First-principles data

compound	symmetry	system	functional	remark	result
4H-SiC	P6₃mc	Vac_C–Hᵢ complex, in its lowest form at each charge	HSE06	not checked against measurements	P_min (q = +1, EF at VBM), lowest principal value of the elastic dipole tensor Pij (P > 0 for expansion) -7.3 eV; elastic dipole tensor, middle principal component, q = +1, EF at VBM, positive if the defect expands the lattice -0.4 eV; largest eigenvalue of the defect force-dipole tensor at charge +1, with the Fermi level at the valence band edge (positive when the defect expands the lattice) 12.5 eV
o-HfO₂	Pca2₁	N_O–Vac_O complex, in its lowest form at each charge	DD-r2SCAN	not checked against measurements	P_min (q = -1, EF at VBM), lowest principal value of the elastic dipole tensor Pij (P > 0 for expansion) -0.7 eV; elastic dipole tensor, middle principal component, q = -1, EF at VBM, positive if the defect expands the lattice -0.2 eV; largest eigenvalue of the defect force-dipole tensor at charge -1, with the Fermi level at the valence band edge (positive when the defect expands the lattice) 4.7 eV
diamond cubic Si	-	As_Si–Vac_Si complex, in its lowest form at each charge	DD-r2SCAN	the spin is unsure	P_min (q = -1, EF at VBM), lowest principal value of the elastic dipole tensor Pij (P > 0 for expansion) -27.8 eV; elastic dipole tensor, middle principal component, q = -1, EF at VBM, positive if the defect expands the lattice -8.3 eV; largest eigenvalue of the defect force-dipole tensor at charge -1, with the Fermi level at the valence band edge (positive when the defect expands the lattice) -2.9 eV